Simulation summary

Crystal & Space group & Theory & Conduction-band effective mass [m₀] \\
\hline
Pb2TmSbO6 & C2/m & r²SCAN & 0.37 \\
TiIn2F6 & P-3m1 & r2SCAN+U & 16.00 \\
Hg2VO7As & Cm & r²SCAN & 0.95 \\
CuP4S3I & Cmce & r2SCAN+rVV10 & 2.10 \\
HfSc3Rb3S8 & R-3m & r2SCAN+rVV10 & 0.73 \\
VRbOF3 & Pbam & r2SCAN+U & 8.90 \\
ScLuRb2S4 & P-3m1 & r2SCAN+rVV10 & 0.89 \\
Sr3SnSe4 & P4/mmm & r2SCAN+rVV10 & 0.18 \\
Pb3RbBr7 & C2/m & r2SCAN+rVV10 & 0.43 \\
GeSiON2 & P21 & r²SCAN & 0.43 \\
CsMnMoCl6 & P312 & r2SCAN+U+rVV10 & 9.20 \\
AlIn4AgSe8 & P-42m & r2SCAN+rVV10 & 0.17 \\
La2NCl3 & Ibam & r²SCAN & 1.70 \\
β-Mo2BaTeO9 & - & r²SCAN & 8.40 \\
ZrSrLi2O4 & I-42m & r²SCAN & 0.73 \\
Cs2O2F6 & P1 & r²SCAN & 6.30 \\
Cr2MnNa2O6 & C2/m & r2SCAN+U & 4.70 \\
C15H10ClFO2S & P-1 & r2SCAN+rVV10 & 10.00 \\
SnIr2Nb2Ge & Pm & r²SCAN & 0.29 \\
Sr2H3Br & P-3m1 & r²SCAN & 0.54 \\
LaScP2O8 & P-3m1 & r²SCAN & 2.90 \\
Y2BaSi3O10 & P21/m & r²SCAN & 0.49 \\
C22H28F2O9 & C2 & r2SCAN+rVV10 & 2.60 \\
Nd(NH2SO3)3·2H2O & P-1 & r2SCAN+rVV10 & 2.60 \\